First-principles data

| Crystal | Symmetry | Case | Theory | Remark | Result |
|---|---|---|---|---|---|
| ordered Ge0.75Sn0.25 | P-4m2 | biaxially strained by +2% in the (100) plane, cell otherwise fixed | LDA | - | D(E) averaged from about 0.2 eV below to about 0.2 eV above EF 0.071 states/eV per atom; elastic strain energy 8.817 meV atom⁻¹; ⟨σ∥⟩ (tension positive) 2.738 GPa |
| ZrZn3 | Pm-3m | - | r2SCAN+rVV10 | - | D(E) averaged from about 0.2 eV below to about 0.2 eV above EF 0.612 states/eV per atom; Fermi-surface average of vF 4.559 10⁵ m/s |
| CuAlO2 | I-42d | +1.6% biaxial strain in the (001) plane | PBE | doubtful | D(E) averaged from about 0.2 eV below to about 0.2 eV above EF 0.071 states/eV per atom |
| FeNiB | Fmmm | uniaxial ε_[001] = +3%, ε⊥ = 0 | PBEsol | - | D(E) averaged from about 0.2 eV below to about 0.2 eV above EF 0.836 states/eV per atom; near-EF spin polarization -4.68 %; max. atomic spin moment ms 1.689 μ_B; axial stress under uniaxial loading (tensile positive) 12.09 GPa |
| Co3Si2 | P-6m2 | on the lattice of Ru3Si2 | PBEsol | - | D(E) averaged from about 0.2 eV below to about 0.2 eV above EF 1.264 states/eV per atom; near-EF spin polarization -52.23 %; max. atomic spin moment ms 1.105 μ_B |
| GeSi2C2 | R3m | pressure: 1 GPa | rev-vdW-DF2 | - | D(E) averaged from about 0.2 eV below to about 0.2 eV above EF 0.223 states/eV per atom |
| InAlNSb | Cm | - | LDA | doubtful | D(E) averaged from about 0.2 eV below to about 0.2 eV above EF 0.231 states/eV per atom |
| SiSe2 | P4_2/mnm | - | optB88-vdW | - | D(E) averaged from about 0.2 eV below to about 0.2 eV above EF 0.181 states/eV per atom |
| gray tin (Sn) | - | under biaxial strain of -1.5% in the (001) plane | PBEsol+SOC | - | D(E) averaged from about 0.2 eV below to about 0.2 eV above EF 0.078 states/eV per atom |
| Ti2CrN3 | P-3m1 | - | WC | - | D(E) averaged from about 0.2 eV below to about 0.2 eV above EF 0.472 states/eV per atom; near-EF spin polarization 12.64 %; max. atomic spin moment ms 1.936 μ_B |
| WTaS3Te | P3m1 | - | PBE+D3(BJ) | - | D(E) averaged from about 0.2 eV below to about 0.2 eV above EF 0.543 states/eV per atom |
| NiV2S4 | C2/m | - | LDA | - | D(E) averaged from about 0.2 eV below to about 0.2 eV above EF 0.791 states/eV per atom |
| TiNbO4 | I-4m2 | at the lattice parameters of NbWO4 | PBE | - | D(E) averaged from about 0.2 eV below to about 0.2 eV above EF 0.541 states/eV per atom |
| Zr3CN2 | P-3m1 | under biaxial strain of -1.5% in the (11-20) plane | PBE | - | D(E) averaged from about 0.2 eV below to about 0.2 eV above EF 0.292 states/eV per atom |
| PbH4 | Cmcm | on the lattice of SnH4 | PBEsol | - | D(E) averaged from about 0.2 eV below to about 0.2 eV above EF 0.151 states/eV per atom |
| CuC2N2S2 | P-1 | - | PBE+D3(BJ) | - | D(E) averaged from about 0.2 eV below to about 0.2 eV above EF 0.244 states/eV per atom |
| CuSe | Pmmn | at the lattice parameters of CuTe | PBE+D3(BJ) | - | D(E) averaged from about 0.2 eV below to about 0.2 eV above EF 0.601 states/eV per atom; Fermi-surface average of vF 4.348 10⁵ m/s |
| FePtNi4 | P3m1 | under biaxial strain of -1% in the (0001) plane | PBE | - | D(E) averaged from about 0.2 eV below to about 0.2 eV above EF 1.338 states/eV per atom; near-EF spin polarization -72.30 %; max. atomic spin moment ms 2.535 μ_B |
| L21 ZnCo2Ge | - | pressure: 8 GPa | PBEsol | - | D(E) averaged from about 0.2 eV below to about 0.2 eV above EF 0.736 states/eV per atom; Fermi-surface average of vF 2.611 10⁵ m/s |
| rock-salt LaSb | Fm-3m | - | WC+SOC | doubtful | D(E) averaged from about 0.2 eV below to about 0.2 eV above EF 0.153 states/eV per atom |
| AgAu2Sn | Pmm2 | uniaxially strained by +3.6% along [010] | WC | - | D(E) averaged from about 0.2 eV below to about 0.2 eV above EF 0.294 states/eV per atom |
| Hf2NbCN2 | Imm2 | - | LDA | - | D(E) averaged from about 0.2 eV below to about 0.2 eV above EF 0.320 states/eV per atom |
| NaTiNBr | R3m | - | r2SCAN | doubtful | D(E) averaged from about 0.2 eV below to about 0.2 eV above EF 0.192 states/eV per atom; near-EF spin polarization 93.18 % |
| TiNb2N3 | I4/mmm | - | PBE | - | D(E) averaged from about 0.2 eV below to about 0.2 eV above EF 0.474 states/eV per atom |